DFT results

V4Mo3Al [P4/mmm]
functional: r²SCAN
cell volume per atom: 14.3 A^3/atom

SiAs [R3m]
functional: r²SCAN
cell volume per atom: 23.9 A^3/atom